HgZn3O4 in Pmn2_1, No. 31, interstitial Au | DFT-r2SCAN | excess volume of the cell with one added Au atom over the pristine cell 23.3 Å^3 | change in total magnetic moment of the cell on adding one Au atom 0.00 Bohr magnetons